r2SCAN+D3(BJ)-ATM predicts that a neutral Mg vacancy defect (Vac_{Mg}) in BaMg2S3 [Immm, orthorhombic] (30-atom cell) has a total spin moment m_s of the cell of 1.926 μB and a largest local magnetic moment (spin contribution) of 0.317 μB. DFT-PBEsol gives a neutral Cr antisite on the P site (Cr_{P}) (site 1 of 3) in La2CrIr3P4 [P-4m2, tetragonal] (30-atom cell, from the pure elements) (remark: not the ground state) a formation energy of 2.38 eV. DFT-HSE06 predicts that a neutral Au vacancy defect (Vac_{Au}) in Hf3IrAu2Al3 [P31m, trigonal] (27-atom cell, from the pure elements) (remark: doubtful: it includes the strain energy of another functional's geometry) has a formation energy of 3.12 eV. DFT-PBEsol predicts that Ba2SrCaO4 [P4/mmm, tetragonal] (remark: doubtful: two programs disagree under PBEsol) has a formation energy per atom of -2.68 eV per atom. DFT-PBEsol gives a (100) thin film of Au2Ag12In5 (about 13 Å thick (on the ordered crystal's own axes), with Sn for the outermost In) a mean nearest-neighbour (NN) spacing of 2.800 Å, a geometric thickness (center to center of the outermost atoms) of 12.60 Å and a distance from a substituted site to the nearest host atom in the film of 2.807 Å. PBE0@PBE predicts that a (100)-oriented lithium carbodiimide surface [I4/mmm, tetragonal] (7.3 Å film) has a calculated band gap of 5.23 eV. SevenNet-l3i5 (machine-learned potential) gives Pb substituting for Ga (site 2 of 2) in Ga3Al4BN8 [Cm] (1 in 12) an energy of substitution of 4.36 eV. r2SCAN+SOC predicts that a (001)-oriented Ba6Mg2In surface [Fmmm, orthorhombic] (9.1 Å film) has a work function of 2.56 eV. DFT-PBEsol gives TbNi2P2 [I4/mmm, tetragonal] a calculated band gap of 0.00 eV. DFT-HSE06 predicts that CaTi2O4-type ferroferric oxide (remark: not the ground state) has a largest local magnetic moment (spin contribution) of 4.091 μB. As measured, Fe3O4 (Fd-3m) has an ordered moment of 3.6 μB (single crystal, for Fe, 298 K, B (octahedral) site, possibly 1.2% Ti, room temperature uncertain). DFT-r2SCAN predicts that a (100)-oriented LaPt surface [Cmcm, orthorhombic] (7.9 Å film) has a work function of 3.02 eV. DFT-r2SCAN gives the (100) surface of CaFeO2Cl [C2/m] (9.4 Å film) (remark: not the ground state) an ionization potential of 5.42 eV. TM predicts that CaNi2In2 [I4/mmm] has an electronic density of states near the Fermi level (within about 0.4 eV) of 0.639 states/eV per atom. r2SCAN+rVV10 gives CuCoS2 [R-3m, rhombohedral] a formation energy per atom of -0.46 eV per atom. DFT-HSE06 predicts that Y4Ag3Zn [P4/mmm] has a calculated band gap of 0.00 eV. DFT-PBEsol predicts that the (11-20) surface of LaPt4CuGa2 [R-3m] (4.2 Å film) has a surface formation energy of 1.42 J/m2. r2SCAN+SOC gives Zr2TiC2 [C2/m, monoclinic] (remark: doubtful: it includes the strain energy of another functional's geometry) a formation energy per atom of -0.88 eV per atom. DFT-r2SCAN gives In2AlGaSe6 [P1, triclinic] a mean nearest-neighbour (NN) distance of aluminum for a coordination number of 4 of 2.413 Å. DFT (LDA) gives VAu7Cu8 [I4/mmm, tetragonal] (middle pair) an electronic density of states near the Fermi level (within about 0.4 eV) of 0.475 states/eV per atom, a spin polarisation in the vicinity of the Fermi level of 21.93 % and a largest local magnetic moment (spin contribution) of 2.052 μB. DFT-r2SCAN predicts that K substituting for Ba in Ba2Pt8As [Cm] (1 in 6) has an a-axis lattice constant of 5.588 Å, a lattice constant b of 18.23 Å, a unit-cell edge length c of 4.251 Å, an average distance from the dopant site to its 17 nearest neighbors of 3.386 Å and a ΔV/V (per-atom volumes) of -0.702 %. SOGGA gives a (11-20)-oriented Ag6InAl surface [R-3, rhombohedral] (7.6 Å film) (remark: doubtful: it includes the strain energy of another functional's geometry) a surface formation energy of 1.07 J/m2. HISS gives the (11-20) surface of SrNiCuSi [P-6m2] (4.0 Å film) a calculated band gap of 0.00 eV. BEEF-vdW predicts that W3CoB3 [Cmcm, orthorhombic] has an electronic density of states near the Fermi level (within about 0.4 eV) of 0.429 states/eV per atom. SevenNet-l3i5 (machine-learned potential) predicts that In3AlGa2As3Sb3 [P31m] has a volume of 29.7 Å³/atom. DFT-PBEsol predicts that a (100) thin film of BaAg2Ge2 (about 9 Å thick, with Cd for the outermost Ag) (remark: doubtful) has an electronic density of states near the Fermi level (within about 0.2 eV) of 0.472 states/eV per atom. DFT-HSE06 predicts that a P-on-Te substitution (P_{Te}) in titanium monotelluride [Pnma, orthorhombic] (1 in 16) (remark: doubtful: it includes the strain energy of another functional's geometry) has an energy of substitution of -0.36 eV. DFT-HSE06 gives germanium monosulfide [P63mc, hexagonal] a calculated band gap of 0.35 eV. Experiment gives GeS (B16, Pnma) a band gap of 1.77 eV. DFT-PBEsol predicts that V7Ru5 [Cmmm, orthorhombic] has a wavenumber of the lowest-lying optical phonon at the Brillouin zone centre (negative if imaginary) of 138.1 cm⁻¹. DFT-PBEsol predicts that a (11-20)-oriented BaGaGeH surface [P3m1, trigonal] (8.6 Å film) has a calculated band gap of 0.51 eV. DFT-HSE06 predicts that Al substituting for Tl in HCuTlSeO5 [P21/m] (1 in 4) (remark: not the ground state) has a calculated HOMO-LUMO gap of 1.377 eV, a total spin moment m_s of the cell of 2 μB and a largest local magnetic moment (spin contribution) of 0.750 μB. DFT-r2SCAN gives a (10-10)-oriented Nb2IrCo3 surface [P63/mmc, hexagonal] (12.3 Å film) a mean nearest-neighbour (NN) spacing of 2.455 Å, a height difference between the highest and lowest nuclei in the film of 11.01 Å and a minimum interatomic distance of 2.201 Å. DFT-r2SCAN predicts that a neutral Al vacancy defect (Vac_{Al}) (site 3 of 3) in GaAl3As2Sb2 [R3m, rhombohedral] (32-atom cell, from the pure elements) (remark: doubtful) has a formation energy of 2.72 eV.